{"formula": "GaAlNa2SSe3", "sg": "P1", "case": "using the Cu2AlGaSSe3 cell parameters", "xc": "DFT (r2SCAN)", "directional harmonic mean hole mass ⟨1/mh*⟩⁻¹ [m₀]": 2.220}
{"formula": "C26H18N4Ni", "sg": "Cmc2_1", "case": "P = 6 GPa", "xc": "r2SCAN+rVV10", "directional harmonic mean hole mass ⟨1/mh*⟩⁻¹ [m₀]": 1.588}
{"formula": "C18H10Cl2O2S2", "sg": "P-1", "case": "P = 0.5 GPa", "xc": "rVV10", "directional harmonic mean hole mass ⟨1/mh*⟩⁻¹ [m₀]": 4.691}
{"formula": "Be4CdS3Te2", "sg": "Imm2", "xc": "DFT-PBEsol", "directional harmonic mean hole mass ⟨1/mh*⟩⁻¹ [m₀]": 0.433}
{"formula": "palmierite-type Mo2PbK2O8", "case": "using the Tl2PbMo2O8 cell parameters", "xc": "OFR2", "directional harmonic mean hole mass ⟨1/mh*⟩⁻¹ [m₀]": 1.274}
{"formula": "Zn4CdSe5", "sg": "I-4m2", "case": "using the PbZn4Se5 cell parameters", "xc": "DFT (r2SCAN)", "directional harmonic mean hole mass ⟨1/mh*⟩⁻¹ [m₀]": 0.259}
{"formula": "ZnNiLa2O6", "sg": "C2/m", "xc": "PBEsol+SOC", "remark": "doubtful", "directional harmonic mean hole mass ⟨1/mh*⟩⁻¹ [m₀]": 3.309}
{"formula": "NaBe4As2P", "sg": "C2/m", "xc": "DFT (r2SCAN)", "directional harmonic mean hole mass ⟨1/mh*⟩⁻¹ [m₀]": 0.362}
{"formula": "GaZn2AgSe4", "sg": "I-42m", "xc": "DFT-PBEsol", "directional harmonic mean hole mass ⟨1/mh*⟩⁻¹ [m₀]": 0.203}
{"formula": "Ti4Sn3SrO12", "sg": "Amm2", "xc": "DFT (r2SCAN)", "remark": "doubtful", "directional harmonic mean hole mass ⟨1/mh*⟩⁻¹ [m₀]": 0.874}
{"formula": "scheelite-type MoCaO4", "xc": "DFT (LDA)", "directional harmonic mean hole mass ⟨1/mh*⟩⁻¹ [m₀]": 2.063}
{"formula": "Cd5Mg2STe6", "sg": "Cm", "case": "+1% uniaxial deformation along [010]", "xc": "DFT (r2SCAN)", "directional harmonic mean hole mass ⟨1/mh*⟩⁻¹ [m₀]": 0.470, "strain energy Es [meV atom⁻¹]": 0.369, "σ_uniaxial (tensile > 0) [GPa]": 0.397}
{"formula": "MnBaSb2O8", "sg": "C2/m", "xc": "DFT-PBEsol", "remark": "doubtful", "directional harmonic mean hole mass ⟨1/mh*⟩⁻¹ [m₀]": 2.297}
{"formula": "ZnPb3Te4", "sg": "P-43m", "xc": "LMBJ", "directional harmonic mean hole mass ⟨1/mh*⟩⁻¹ [m₀]": 0.490}
{"formula": "Rb2HgSe2", "sg": "C2/m", "xc": "DFT (r2SCAN)", "directional harmonic mean hole mass ⟨1/mh*⟩⁻¹ [m₀]": 1.050}
{"formula": "Al3GaBP5", "sg": "R3m", "case": "(10-10) plane strained biaxially by +1%", "xc": "DFT (r2SCAN)", "directional harmonic mean hole mass ⟨1/mh*⟩⁻¹ [m₀]": 0.321, "strain energy Es [meV atom⁻¹]": 2.328, "mean biaxial stress (tension positive) [GPa]": 2.011}
{"formula": "Sb2TeO6", "sg": "Ccce", "xc": "DFT (LDA)", "directional harmonic mean hole mass ⟨1/mh*⟩⁻¹ [m₀]": 1.428}
{"formula": "MgCu2Cl4", "sg": "Aem2", "case": "P = 1 GPa", "xc": "GFN1-xTB (tight binding)", "remark": "doubtful", "directional harmonic mean hole mass ⟨1/mh*⟩⁻¹ [m₀]": 5.223}
{"formula": "C9H8ClNO3", "sg": "P-1", "xc": "TASK", "directional harmonic mean hole mass ⟨1/mh*⟩⁻¹ [m₀]": 4.534}
{"formula": "MgZn6Se5Te2", "sg": "R3m", "case": "+1.6% biaxial strain in the (0001) plane, other dimensions held", "xc": "DFT-PBEsol", "remark": "doubtful: the gap is so narrow that the bands may be inverted", "directional harmonic mean hole mass ⟨1/mh*⟩⁻¹ [m₀]": 0.274}
{"formula": "AlLaSe3", "sg": "R-3c", "xc": "MS1", "directional harmonic mean hole mass ⟨1/mh*⟩⁻¹ [m₀]": 0.355}
{"formula": "MgPb2Se3", "sg": "Immm", "case": "(001) plane strained biaxially by +1%", "xc": "EV93", "directional harmonic mean hole mass ⟨1/mh*⟩⁻¹ [m₀]": 0.239}
{"formula": "SrCaOsH6", "sg": "F-43m", "xc": "DFT-PBEsol", "remark": "doubtful", "directional harmonic mean hole mass ⟨1/mh*⟩⁻¹ [m₀]": 6.558}
{"formula": "N", "sg": "Immm", "case": "P = 4.5 GPa", "xc": "vdW-DF-cx", "remark": "doubtful", "directional harmonic mean hole mass ⟨1/mh*⟩⁻¹ [m₀]": 3.453}